| Compound | System | Theory | Result |
|---|---|---|---|
| aminated monoclinic HfO2(001) with 3.8 bridging NH2 and 3.8 bridging OH per nm² | recoil ejection of O from the surface, 1.06 nm² slab at 0 K, O launched at 12.42 eV along the outward normal from 2.63 Å below the top atom, 3 bonds to substrate Hf, single run | r2SCAN molecular dynamics | oxygen height increase Δh at 42.02 fs 3.55 Å; oxygen height increase Δh at 51.02 fs 4.01 Å; oxygen height increase Δh at 63.02 fs 4.55 Å; oxygen height increase Δh at 75.02 fs 5.05 Å |
| initially clean TiN(100) in which N is replaced by 2 O, 8.4 per square nanometre | recoil ejection of O from the surface, 0.71 nm² slab at 0 K, O launched at 11.51 eV along the outward normal from 0.21 Å below the top atom, 3 bonds to substrate Ti, single run | r2SCAN molecular dynamics | oxygen height increase Δh at 48.95 fs 3.52 Å; oxygen height increase Δh at 63.02 fs 4.06 Å |